Calculations on rhombohedral CaPd$_4$Ga$_2$Al [No. 166] with PET-MAD-S 1.6 (machine-learned potential) yield an enthalpy of formation of -0.75 eV atom⁻¹.
With optPBE-vdW, we obtain for tetragonal BaMgPt$_2$In [No. 119] a density of states within about 0.4 eV of the Fermi energy of 0.476 states/eV per atom.
With LDA, we obtain for the Va$_{Hg}^{0}$ defect in tetragonal RhHg$_2$ [No. 123] (24-site supercell, μ_Rh at the Rh-rich limit) (remark: doubtful: it includes the strain energy of another functional's geometry) a defect formation enthalpy ΔH$_f$ of 2.33 eV.
With GGA-PBEsol, we obtain for Mg2CdHgSe4 [Cm] a polycrystalline shear wave velocity of 1.689 km/s, an elastic Debye temperature θ$_D$ of 188.2 K and a hole effective mass (harmonic mean over directions) of 0.288 m_0.
With GGA-PBEsol, we obtain for a (110)-oriented tetragonal Ru$_2$ZnAl$_3$ surface [No. 123] (slab thickness = 8.8 Å) a density of states within about 0.2 eV of the Fermi energy of 0.383 states/eV per atom.
With PBEsol+DMFT, we obtain for a (0001)-oriented hexagonal MnNi$_3$ surface [No. 194] (slab thickness = 4.0 Å) a max. long-lived d moment (PM state) of 3.850 μ_B and a largest instantaneous d-shell moment m$_{inst}$ of 3.943 μ_B.
With GGA-PBEsol, we obtain for a thin film exposing the (100) face of EuTiO$_3$Cl (about 9 Å thick, with sulfur in place of the outermost oxygen) a net magnetization of 1.00 Bohr magnetons per atom.
Calculations on a (10$\bar{1}$0)-oriented hexagonal Y$_2$Pd$_6$Sb$_3$ surface [No. 189] (slab thickness = 13.1 Å) with TM yield a density of states within about 0.2 eV of the Fermi energy of 0.472 states/eV per atom.